Calculations on the reaction Al(CH3CH(CH2)CH3)I2* → AlI2* + CH3CH(CH2)CH3* on Al-terminated θ-CuAl2(001) with harmonic transition-state theory on rev-vdW-DF2 (remark: this method missed its lab check on barriers) yield a lg(k$_{fwd}$/s⁻¹) at 200 °C of 3.8, a lg(k$_{fwd}$/s⁻¹) at 300 °C of 5.3, a lg(k$_{fwd}$/s⁻¹) at 400 °C of 6.4, a 300 °C reverse rate constant per site at unit coverages, log10(k/s⁻¹) of 6.5 and a log10 of the probability of reaction per surface impingement from the gas at 300 °C of 0.0.

Calculations on an O atom (bonded to 2 In, 1 Ga and 1 Zn at 1.93 to 2.17 Å) in amorphous InGaZnO_x (In/Ga/Zn molar ratio 4/2/3) (defect-free, quenched sample 6) with DFT-r2SCAN (remark: such values missed their lab check; a learned potential made the glass; the sign means little, as η is near 1) yield a ¹⁷O quadrupolar coupling constant C_Q of 2.35 MHz and an EFG asymmetry parameter η of 0.90.

With DFT-r2SCAN, we obtain for an In atom (bonded to 6 O; to 5 O without the defect; 2.65 Å from the defect) at an O vacancy holding two H (charge +2; as one H on metal and a hydroxyl; the missing O was bonded to 2 Ga and 1 Zn; nearest metals Ga at 1.8 Å, Ga at 1.9 Å, Zn at 2.5 Å, Zn at 3.9 Å and Ga at 3.9 Å) in amorphous InGaZnO4 (remark: not checked against measurements; a learned potential made the glass; without the cell's charged background, about 0.2 eV higher per unit of positive charge; with the core hole its sign may differ) an initial-state indium 1s core-electron binding energy minus its mean value in the film without defects of 0.22 eV and an initial-state In 1s core-level binding energy shift relative to the same atom in the defect-free structure of 0.14 eV.

With r2SCAN+rVV10 with spin–orbit coupling, we obtain for a vacancy of Zr in free-standing monolayer 1T-ZrS2 (remark: one charge is never the lowest in HSE06 (negative U); such values missed their lab check) a (0/−) defect level above the top of the valence band of 1.49 eV, a (0/−) defect level below the bottom of the conduction band of 0.01 eV, a vacuum-aligned ε(0/-1) of -5.27 eV, a (−/2−) defect level above the top of the valence band of 0.92 eV, a (−/2−) defect level below the bottom of the conduction band of 0.57 eV and a vacuum-aligned ε(-1/-2) of -5.83 eV.

Calculations on the Σ57 (445)[1-10] symmetric tilt grain boundary in CsCl-type RhAl with DFT-r2SCAN (remark: a lower structure may exist) yield a shortest Al–Al interatomic distance of 2.45 Å, a closest Al-Rh approach of 2.32 Å and a shortest Rh–Rh interatomic distance of 2.82 Å.

With ωB97M-V//ωB97X-D3(BJ), we obtain for the gas-phase dissociative ionization e⁻ + SiCpF → SiCp + F⁺ + 2 e⁻ (remark: not checked against measurements) a minimum energy thermochemically required for the reaction at 0 K of 23.83 eV.

With RPBE ΔSCF on r2SCAN+rVV10 geometries, we obtain for a C atom (in C6H7; bonded to 3 H and C) of reacted Pt(MeCp)Me3 (split into C2H6Pt (on Ru), C6H7 (on Ru) and CH3 (on Ru)) on clean Ru(0001) (coverage 0.99 per nm²) (remark: its lab check passed, but had no case like this; other products may be lower) a C 1s core-level binding energy relative to E$_{F}$ (calibrated against one experimental peak) of 284.43 eV.

Calculations on the polar dissociation of gaseous GeCl$_{3}$(NSi$_{2}$H$_{6}$) under electron impact (negative ion: GeCl$_{3}$⁻, positive ion: rearranged NSi$_{2}$H$_{6}$⁺) with PBE0-D3(BJ)//ωB97X-D3(BJ) (remark: not checked against measurements) yield a minimum energy thermochemically required for the reaction at 0 K of 5.80 eV.

Calculations on the gas-phase reaction GeH3(NEt2) → GeH2(NEt2) + H with PBE0-D3(BJ) yield a d(Ge-H) to the leaving ligand in the reactant of 1.540 Å, a total WMBO to the leaving ligand of 0.92, a relaxed force constant (1/compliance constant) of the scissile bond of 251 N/m, a q$_{Bader}$(LG), reactant (LG = leaving group) of -0.37 e and a ΔE$_{elec}$ for dissociation into unrelaxed fragments of 339 kJ/mol.

With transition-state theory on HSE06-D3(BJ)//r2SCAN+rVV10, we obtain for pivalic acid adsorbed on amorphous SiO$_{2}$ surface with an OH density of 4.1 nm⁻² (1.45 nm² cell, gas at 10 Pa) (remark: not checked against measurements; one patch of a glass that a learned potential made; the slab has a lower form) a log₁₀ of the equilibrium fractional surface coverage of the undissociated molecule at 250 °C, reactions excluded of -2.2.

With RPBE on PBEsol geometries, we obtain for the 60° dislocation with Burgers vector 1/2⟨110⟩ in cubic Pd in Fm$\bar{3}$m, cubic (Burgers vector 1/2⟨110⟩, line along ⟨110⟩, glide plane (111), dipole array with cores 24 Å apart) (remark: not checked against measurements) a dislocation line energy (core + elastic) of 0.496 eV/Å.

Calculations on the aqueous-phase reaction [Si(OH)$_{3}$(BH$_{3}$)]⁻ + HF → [BH$_{4}$]⁻ + SiF(OH)$_{3}$ (undissociated molecules at 1 mol/L in pure water, no explicit solvent) with PBE0-D3(BJ)/SMD//B3LYP-D4 (remark: ωB97M-V favors borates' fluorination far too much, to judge by measurements; the continuum hydrates HF too weakly) yield a free energy of reaction ΔG$_{r}$ (T = 25 °C) of -131.3 kJ/mol.

With scalar-relativistic r2SCAN, we obtain for the In + Ta system (two neutral atoms in free space) (lowest electronic state found, classical scattering by the repulsive part of the potential, by centre-of-mass energy) (remark: not checked against measurements) a diffusion cross section at 100 eV of 5.45 Å², a diffusion cross section at 300 eV of 3.50 Å², a diffusion cross section at 1000 eV of 2.02 Å² and a diffusion cross section at 3000 eV of 1.14 Å².

With HSE06 on r2SCAN+rVV10 geometries, we obtain for a freestanding HfO$_{2}$ membrane with (100) faces and 2 cation layers, derived from the centrosymmetric Pbcn polymorph (indexed on a 4.9 × 5.7 × 5.2 Å cell, bare) (remark: not checked against measurements) a parent-crystal ΔE vs. bulk monoclinic (P21/c) of 65.5 meV per cation.

With DFT (LDA), we obtain for SrSnO$_{3}$ with the perovskite structure ((111) film at 0% biaxial strain, space group Pnma, pseudocubic axes a ≤ b ≤ c, single domain at 0 K and fixed strain) (remark: not checked against measurements) a mean zero-frequency dielectric permittivity ε(0) of 16.1, a total (electronic + ionic) out-of-plane dielectric constant of 16.7, an a-axis static dielectric constant of 16.9, a static dielectric constant along b of 15.7 and a static relative permittivity along the c axis of 15.7.

With PBEsol ΔSCF on r2SCAN+rVV10 geometries, we obtain for a Hf atom (in C4H12HfN2; bonded to 2 N, and to 3 O of the surface) of the adsorbed product of the step O-H* + O-Hf(NMe2)3* → (O)2Hf(NMe2)2* + HNMe2 (earlier: Hf(NMe2)4 binds at O-H and loses NMe2 as HNMe2) on hydroxylated hexagonal La$_{2}$O$_{3}$(0001) surface at a coverage of 10.0 OH nm⁻² (coverage 0.83 per nm²) (remark: not checked against measurements; one of several forms of this termination; the surface is metastable, as it has a lower form; the product may have lower forms; a little less sure, as it converged slowly; less sure for a transition metal in a compound) a XPS chemical shift of Hf 4f7/2 with respect to Hf bonded to 4 N in TDMAHf vapor of -1.72 eV.

With DFT-r2SCAN, we obtain for cubic Ir in Fm$\bar{3}$m, cubic (under a constant hydrostatic pressure of 8 GPa, in tension along [111], other stresses relaxed, stress and strain counted from the hydrostatic state) (remark: past the first instability in r2SCAN) a H(ε = 10%) − H(ε = 0) in tension of 241.0 meV per atom, a H(ε = 12.5%) − H(ε = 0) in tension of 349.2 meV per atom, a H(ε = 15%) − H(ε = 0) in tension of 463.4 meV per atom, a H(ε = 17.5%) − H(ε = 0) in tension of 580.1 meV per atom, a H(ε = 20%) − H(ε = 0) in tension of 696.8 meV per atom and a H(ε = 22.5%) − H(ε = 0) in tension of 811.5 meV per atom.

With r2SCAN+rVV10, we obtain for Ca-Hf co-doped wurtzite AlN with 8.33% Ca and 8.33% Hf on the cation sites ((0001) film at +2% biaxial strain, one quasi-random Al40Ca4Hf4N48 cell) (remark: this method missed its lab check) an in-plane optical dielectric constant (perpendicular to c) of 4.64 and an ε∞ (E ∥ c) of 4.86.

With CCSD(T)//ωB97X-D3(BJ), we obtain for the appearance of Cl⁺ from gaseous InFCl under electron impact (co-products: InF + 2 e⁻) (remark: not checked against measurements) a minimum energy thermochemically required for the reaction at 0 K of 14.53 eV.

With LAK on r2SCAN geometries, we obtain for a Zn atom (bonded to 4 O; 3.15 Å from the defect) at an O vacancy holding one H (charge -1; as H on metal; the missing O was bonded to 1 In and 2 Zn; nearest metals Zn at 1.8 Å, In at 2.1 Å, Zn at 2.8 Å, Zn at 2.8 Å and Zn at 3.0 Å) in amorphous InGaZnO_x (In/Ga/Zn molar ratio 1/3/6) (remark: such values missed their lab check; a learned potential made the glass; it may ionize in a larger cell; metals trap two of the electrons, and in HSE06 such forms are almost never as stable as charge +1) a nuclear quadrupole coupling constant C_Q of ⁶⁷Zn of 22.5 MHz.

With r2SCAN+rVV10, we obtain for the reaction HfCl4 → HfCl3* + Cl* on clean Pt(111) (1.07 nm² cell) (remark: not checked against measurements; its electronic state is in doubt) an energy change of reaction from isolated reactants to adsorbed products of -1.99 eV.

With HSE06 on r2SCAN geometries, we obtain for a Zn atom (bonded to 4 O; 2.70 Å from the defect) at interstitial H (charge -1; as H on metal; nearest metals Zn at 1.7 Å, Ga at 1.7 Å, Zn at 2.3 Å, Zn at 2.7 Å and Ga at 3.1 Å) in amorphous InGaZnO_x (In/Ga/Zn molar ratio 4/1/1) (remark: such values missed their lab check; a learned potential made the glass; usually not the lowest form at this charge; the sign means little, as η is near 1) a nuclear quadrupole coupling constant C_Q of ⁶⁷Zn of -16.3 MHz.

With ωB97X-D3(BJ), we obtain for gaseous [(AlF3)2]⁻ (doublet, rearranged, anion of: aluminium trifluoride dimer) a least positive Hirshfeld spin population of any fluorine atom of 0.00 and a highest F Hirshfeld spin population of 0.05.

Calculations on SiH4 adsorbed on Si0.5Ge0.5(100)-(2×1), with one Cl on each dimer atom (coverage 0.82 per nm², intact) with RPBE-D3//r2SCAN+rVV10 (remark: not checked against measurements; one random arrangement of the alloy) yield an E$_{ad}$ (negative values indicate attraction to the surface) of -0.13 eV.

Calculations on lead substituting for silicon in β-Si$_{3}$N$_{4}$ (net spin 0 μB at charge 0 and 1 μB at charge -1) with r2SCAN + one-dimensional multiphonon theory with HSE06 coupling (remark: one charge is never the lowest (negative U); other routes probably dominate; such values missed their lab check badly, and real capture can be far faster) yield a σ$_{p}$ (direct multiphonon, 300 K, q = -1) of 6.8e-24 cm².

With PBEsol on r2SCAN geometries, we obtain for magnesium diffusion by exchange with a vacancy in hexagonal TaSi$_{2}$ in P6$_{2}$22, hexagonal (on Si's site, paired with a vacancy of Si) (remark: not checked against measurements; activation energies built on it missed their lab check) an E$_{m}$ along [001] of 0.98 eV, an upper bound on the migration barrier for three-dimensional diffusion of 1.30 eV and a highest transition-state energy among the impurity hops, referenced to the ground-state impurity–vacancy complex of 0.45 eV.

Calculations on one Cr atom on free-standing pristine graphene with rev-vdW-DF2 on r2SCAN+rVV10 geometries (remark: the same calculation in r2SCAN+rVV10 missed its lab check) yield a binding energy at the global-minimum site with respect to the free atom, positive if bound of 0.41 eV and a transition-state energy for penetration relative to the free atom of 6.73 eV.

With scalar-relativistic Hartree-Fock, we obtain for an isolated pair of neutral B and Re atoms (lowest electronic state found, relative to the separate atoms) (remark: not checked against measurements) an interaction energy at a separation of 0.2 Å of 5996.1 eV, an interaction energy at a separation of 0.25 Å of 3651.8 eV, an interaction energy at a separation of 0.3 Å of 2387.1 eV, an interaction energy at a separation of 0.35 Å of 1622.0 eV, an interaction energy at a separation of 0.4 Å of 1129.1 eV and an interaction energy at a separation of 0.45 Å of 804.8 eV.

With optB88-vdW//rev-vdW-DF2, we obtain for Al(CH3CH(CH2)CH3)Cp adsorbed on Al/Ni-terminated NiAl(110) (remark: the same calculation in rev-vdW-DF2 missed its lab check) a formation energy E$_{f}$ with respect to solid aluminum and gaseous CH$_{4}$ and H$_{2}$ of 6.78 eV.

With DFT-PBEsol, we obtain for vanadium substituting for cobalt in CaF2-type CoSi$_{2}$ (remark: not checked against measurements) a ΔE$_{f}$ at a hydrostatic volume change ΔV/V$_{0}$ = -1.5% of 126 meV, a ΔE$_{f}$ at a hydrostatic volume change ΔV/V$_{0}$ = +1.5% of -125 meV, a ΔE$_{f}$ at -2% biaxial strain in the (001) plane, lowest-energy defect orientation of -80 meV, a ΔE$_{f}$ at +2% biaxial strain in the (001) plane, lowest-energy defect orientation of -501 meV, a formation energy at -1% strain under [100] uniaxial stress relative to the unstrained crystal, energetically most favourable orientation of -105 meV and a formation energy at +1% strain under [100] uniaxial stress relative to the unstrained crystal, energetically most favourable orientation of -82 meV.

With PBEsol ΔSCF on r2SCAN+rVV10 geometries, we obtain for a surface Al atom (bonded to 3 O, and to C of the adsorbate; 0.5 Å above the adsorbate-free surface's top heavy atom; one of 2 alike) beside reacted InMe3 (split into CH3In (on O) and 2 × CH3 (on Al)) on pristine α-Al$_{2}$O$_{3}$(0001) (coverage 0.73 per nm²) (remark: its lab check passed, but had no case like this; other products may be lower) an Al 2p3/2 relative binding energy (substrate line set to zero) of -0.80 eV.

Calculations on Al4 cluster adsorbed on monolayer WSe$_{2}$ (lowest form found, unreacted with the surface) with HSE06+D3(BJ)//r2SCAN+rVV10 (remark: the same calculation in r2SCAN+rVV10 missed its lab check; the program warned about an electronic state) yield an energy per atom to break the cluster up completely into isolated adatoms on the surface of 0.93 eV.